Calculated properties

r2SCAN+rVV10 gives In2Pt2Ba in I4/mmm a net magnetic moment μ of 0.00 μB/atom.
DFT-r2SCAN gives AlB2 in P6/mmm a net magnetic moment μ of 0.00 μB/atom.